Computed values

Within DFT (PBEsol), Hf8FeCoZn2 (I4/mmm) is found to have a volume of 18 Å³/atom.

Within DFT (PBEsol), ZrTi2PdNi3P4 (Pm) is found to have a volume of 14 Å³/atom.

Sn3Y3Ge (Cmcm) was studied in DFT (r2SCAN), where its energy of formation equals -0.8 eV/atom.

The point defect Te_Se (site 5 of 5) in SnGe5SSe5 (Pm) (1-in-10 replacement) was studied in MACE-MPA-0 (machine-learned potential) (remark: doubtful: it relaxed to a cell whose proportions differ from the given one's by over 8%), where its substitution energy equals 0.0 eV.